Li₄Be₂SnGe (space group #115) | RPA@r2SCAN | mixing energy relative to Li₂BeSn and Li₂BeGe in the F4̄3m structure: 12.11 meV atom⁻¹